Simulation summary

IrMn (P4/mmm, tetragonal)
functional: BLYP+SOC
magnetization M: 0.0 μ_B/atom

FeMo (Pm-3m, cubic)
functional: DFT-PBEsol
magnetization M: 0.9 μ_B/atom

CaV4O10 (Pmm2), spins ferromagnetic
functional: DFT-PBEsol
magnetization M: 0.1 μ_B/atom

Y<sub>2</sub>Ir<sub>2</sub>Co (Immm, orthorhombic)
functional: DFT-PBEsol
magnetization M: 0.2 μ_B/atom

CsMn<sub>4</sub>O<sub>5</sub>F (P-4m2, tetragonal)
functional: DFT (r2SCAN)
magnetization M: 0.0 μ_B/atom

Sr2RuMnO6 (I4/m)
functional: hybrid DFT (HSE06)
remark: not the ground state
magnetization M: 0.6 μ_B/atom

Sc<sub>6</sub>CoNi (Pmmm, orthorhombic), under uniaxial strain of +2.4% in the [010] direction
functional: BEEF-vdW
magnetization M: 0.0 μ_B/atom

Ru<sub>2</sub>CoAl<sub>2</sub> (I4/mmm, tetragonal)
functional: DFT (LDA)
magnetization M: 0.5 μ_B/atom

CuCoRhF<sub>6</sub> (P312, trigonal), magnetic ordering: UUD
functional: hybrid DFT (HSE06)
magnetization M: 0.1 μ_B/atom

Mn<sub>2</sub>Fe<sub>2</sub>PtNi<sub>3</sub> (C2/m, monoclinic)
functional: DFT (r2SCAN)
magnetization M: 0.0 μ_B/atom

MnFe<sub>3</sub>Pb<sub>4</sub> (R3, rhombohedral)
functional: DFT-PBEsol
magnetization M: 1.3 μ_B/atom

HfCrAl6 (P4/mmm), spins 120° spiral
functional: DFT (r2SCAN)
magnetization M: 0.0 μ_B/atom

YFe<sub>2</sub>Sn<sub>2</sub> (I4/mmm, tetragonal)
functional: v2-sregTM
magnetization M: 1.0 μ_B/atom

P3-type NaVS<sub>2</sub>, under uniaxial strain of -1% in the [11-20] direction
functional: DFT (r2SCAN)
remark: not the ground state
magnetization M: 0.5 μ_B/atom

Mn<sub>4</sub>Co<sub>5</sub> (I4/mmm, tetragonal)
functional: r2SCAN+rVV10
magnetization M: 2.5 μ_B/atom

Ta3Nb2CrC6 (P3m1), -4.5% uniaxial strain along [1-100]
functional: DFT (r2SCAN)
magnetization M: 0.2 μ_B/atom